## WPdPt (space group Cmcm)
EAM (force field) results
volume per atom: 16.2 A^3/atom